Calculations on NiAs-type aluminum phosphide with PET-OMat-S (machine-learned potential) yield a volume of 16 Å³/atom.
With HSE12s+SOC, we obtain for Ni4ZnAs3 (P-6m2) a density of states within about 0.2 eV of the Fermi level of 0.401 states/eV per atom.
With HSE06, we obtain for CdAu2Ag6Zn3 (C2/m) a calculated band gap of 0.0 eV.
Calculations on Hf2C (P-3m1) with PBEsol yield a density of states within about 0.2 eV of the Fermi level of 0.650 states/eV per atom, a mean Fermi velocity of 3.294 10⁵ m/s, a Drude plasma energy (mean over directions) of 3.826 eV, a Drude plasma energy (in the basal plane) of 4.271 eV, a Drude plasma energy (along c) of 2.724 eV and a resistivity times mean free path, ρλ (mean over directions) of 14.20 10⁻¹⁶ Ω m².
Calculations on SrZrSi2O7 (C2) with MACE-MPA-0 (machine-learned potential) yield a formation energy of -3.2 eV/atom.
Calculations on Rb2NaP (P63/mmc) (biaxially strained by +0.75% in the (0001) plane) with DD-RSH-CAM yield a calculated smallest direct gap of 1.138 eV.
With MACE-MPA-0 (machine-learned potential), we obtain for BaRuAs (P4/nmm) an elastic constant C44 of 0.72 GPa and a Poisson's ratio (Hill average) of 0.309.
Calculations on Sc2MnAuC (P4/mmm) (at a pressure of 6 GPa) with PBEsol+SOC (remark: not the ground state) yield a net magnetic moment of 0.4 μB/atom.